Formula; Case; Method; Remark; Quadrupole coupling C_Q of ⁶⁷Zn [MHz]; Field-gradient asymmetry η
amorphous form of InGaZnO4; "Zn atom (bonded to 5 O; to 4 O without the defect; 2.71 Å from the defect) at interstitial H (charge +1; as a hydroxyl; nearest metals Zn at 2.2 Å, Zn at 2.4 Å, Zn at 2.7 Å, In at 2.7 Å and In at 2.9 Å)"; r2SCAN meta-GGA; "such values missed their lab check; a learned potential made the glass"; -13.1; 0.74